First-principles data

| Crystal | Space group | Case | Functional | Remark | Result |
|---|---|---|---|---|---|
| LiH(100)/Cs₂O(101̄4) interface, lattice match 2 | - | - | r²SCAN+rVV10 | - | separation work 0.489 J m⁻²; minimum interfacial distance 1.88 Å; dipole potential step across the interface 2.06 eV |
| Mg₂Si(110) grown on GaSb(110) | - | - | r²SCAN+rVV10 with HSE06 band edges | - | valence-band edge of the film above that of the substrate -0.142 eV; conduction-band edge of the film above that of the substrate -0.218 eV |
| indium tin telluride InSnTe₂ | P4/mmm | (110) facet | DFT-r2SCAN | - | work function 4.4 eV |
| Sc₃Pt/ZrO₂ interface | - | - | r²SCAN with HSE06 band edges | a learned potential made the glass; doubtful | Schottky barrier to the valence band 4.30 eV |
| BiTeBr/SnS₂ van der Waals heterostructure | - | - | HSE06 with r²SCAN's spin-orbit shift | - | computed Eg(bottom layer) 2.46 eV; computed Eg(top layer) 1.41 eV |
| WSi2 on InAs(110) | - | - | r²SCAN with HSE06 band edges | this method failed a lab check: a barrier's change between two contacts on one III–V crystal; this method failed a lab check: a barrier's change between two nitrides or other such compounds on Si or Ge | Schottky barrier to the conduction band -0.643 eV; Schottky barrier to the valence band 0.892 eV |
| ZrC(100)/ZrN(100) interface | - | - | r²SCAN+rVV10 | - | separation work 4.13 J m⁻²; minimum interfacial distance 2.26 Å; contact potential difference V_CPD 1.74 eV |
| ordered In₀.₇₅Ga₀.₂₅N | Pmn2₁ | carriers: electrons | DFT-HSE06 | or more | min[E_CB2(k) − E_CB1(k)] for k near the CBM (HSE06) 3 eV |
| ZnGa2GeP4 | P-42m | (101) surface | DFT-r2SCAN | may be polar | surface formation energy 0.9 J m⁻² |
| FeSn(0001)/MgBr₂(0001) contact | - | - | r²SCAN+rVV10 with HSE06 band edges | this method failed a lab check: a barrier's change between two metals on one substrate | Schottky barrier to the conduction band 1.99 eV; Schottky barrier to the valence band 3.47 eV |
| CaAg(010)/CaMgC₂O₆(101̄4) contact | - | - | r²SCAN+rVV10 with HSE06 band edges | this method failed a lab check: a barrier's change between two metals on one substrate | Schottky barrier to the conduction band 1.57 eV; Schottky barrier to the valence band 5.63 eV |
| YGaO₃/PbTiO₃ interface on CaTiO₃(001) | - | - | a dielectric-dependent hybrid + SOC | - | valence-band edge of the first layer above that of the second layer -1.78 eV; computed Eg(first layer) 6.42 eV; computed Eg(second layer) 2.16 eV |